Formula; Symmetry; Case; Functional; Remark; Result
RuB2; Pmmn; (110) surface, 9.7 Å film; BLYP; -; average DOS within approximately ±0.2 eV of the Fermi level 0.362 states/eV per atom
Al4Ga2Ba; Cmmm; (110) facet, film thickness 8.6 Å; r2SCAN; doubtful; average DOS within approximately ±0.2 eV of the Fermi level 0.344 states/eV per atom
IrCo4Ag3; P3m1; -; BLYP; -; "average DOS within approximately ±0.2 eV of the Fermi level 0.798 states/eV per atom; electron spin polarization in an energy window around EF -35.88 %; highest spin moment of any atom 1.713 μB"
LaPt4CuGa2; R-3m; -; rev-vdW-DF2; -; average DOS within approximately ±0.2 eV of the Fermi level 0.406 states/eV per atom
GaSc4C2Sb; P-6m2; (11-20) facet, film thickness 5.0 Å; r2SCAN; -; average DOS within approximately ±0.2 eV of the Fermi level 0.312 states/eV per atom
W2C; P-31m; (11-20) surface, 5.2 Å film; PBEsol; -; average DOS within approximately ±0.2 eV of the Fermi level 0.559 states/eV per atom
Al6Co5Fe; Cmmm; (010) facet, film thickness 12.0 Å; r²SCAN+rVV10; -; average DOS within approximately ±0.2 eV of the Fermi level 0.474 states/eV per atom
BaCuGa2; Cmcm; -; SOGGA; -; average DOS within approximately ±0.2 eV of the Fermi level 0.487 states/eV per atom
Ga2Ti2Hf; P4/mbm; (100) facet, film thickness 3.6 Å; WC; -; average DOS within approximately ±0.2 eV of the Fermi level 1.446 states/eV per atom
IrRuSc2; Fm-3m; (110) facet, film thickness 9.0 Å; HSE06; -; average DOS within approximately ±0.2 eV of the Fermi level 0.586 states/eV per atom
La3Ba; P4/mmm; (110) facet, film thickness 7.9 Å; HSE06; -; average DOS within approximately ±0.2 eV of the Fermi level 1.409 states/eV per atom
ScLa2Ge2; P4/mbm; -; PBEsol; -; average DOS within approximately ±0.2 eV of the Fermi level 0.834 states/eV per atom
Sc3CF3; R-3; isolated sheet, 2-layer stack; r²SCAN+D3(BJ); -; average DOS within approximately ±0.2 eV of the Fermi level 0.429 states/eV per atom
ZnMoZrHf; P4mm; (110) facet, film thickness 9.5 Å; r2SCAN; -; average DOS within approximately ±0.2 eV of the Fermi level 0.973 states/eV per atom
NiScGe; Pnma; (010) facet, film thickness 8.1 Å; PBEsol; -; average DOS within approximately ±0.2 eV of the Fermi level 0.399 states/eV per atom
Mo4Nb; I4/m; (100) facet, film thickness 7.1 Å; r2SCAN; -; average DOS within approximately ±0.2 eV of the Fermi level 0.989 states/eV per atom
NiLaGe; P63/mmc; -; r2SCAN; -; average DOS within approximately ±0.2 eV of the Fermi level 1.012 states/eV per atom
CoAl3; P42/mnm; (100) surface, 12.4 Å film; LDA; -; average DOS within approximately ±0.2 eV of the Fermi level 0.489 states/eV per atom
SnPd5; Cmme; (110) facet, film thickness 6.8 Å; r2SCAN; -; average DOS within approximately ±0.2 eV of the Fermi level 0.863 states/eV per atom
Al3Ag4; Immm; (100) facet, film thickness 6.1 Å; LDA; doubtful; average DOS within approximately ±0.2 eV of the Fermi level 0.400 states/eV per atom
RhScLaSi2; I-4m2; (100) facet, film thickness 6.2 Å; HSE06; -; average DOS within approximately ±0.2 eV of the Fermi level 0.402 states/eV per atom
AuMgSr2; P4/mmm; (110) facet, film thickness 16.1 Å; PBEsol; -; average DOS within approximately ±0.2 eV of the Fermi level 0.768 states/eV per atom
SrNi2Ga2; -; (101) film, about 12 Å thick (on the ordered crystal's own axes), with Si for the outermost Ga; HISS+SOC; -; average DOS within approximately ±0.2 eV of the Fermi level 0.282 states/eV per atom
Hf5Zr2N2; C2/m; (010) surface, 4.4 Å film; r²SCAN+SOC; -; average DOS within approximately ±0.2 eV of the Fermi level 0.526 states/eV per atom